AM05 run on hexagonal Pd₂Si, -3% biaxial strain in the (11-20) plane finished: DOS within ~0.2 eV of E_F = 0.201 states/eV per atom